crystal  symmetry  theory  result
UY2Sr3P6  C2/m  r2SCAN+rVV10  effective mass of holes at 12° to the bc-plane normal 0.81 m0; hole effective mass at 12° from the c axis 1.8 m0; b-axis hole effective mass 2.6 m0
ZnCu3Sc4  Pmmm  r²SCAN  cell volume per atom 17.3 Å3/atom
Ga4V2Ca  I4/mmm  r²SCAN  density of states at the Fermi level 0.19 per eV per atom
Mg15In4Sn  P4/mmm  r²SCAN  number of electrons in occupied 5s states per In atom 1.7; centroid of the occupied In 5s PDOS (EF = 0) -5.60 eV; number of electrons in occupied 5p states per In atom 3.6; centroid of the occupied In 5p PDOS (EF = 0) -2.48 eV; number of electrons in occupied 5s states per Sn atom 1.8; centroid of the occupied Sn 5s PDOS (EF = 0) -7.48 eV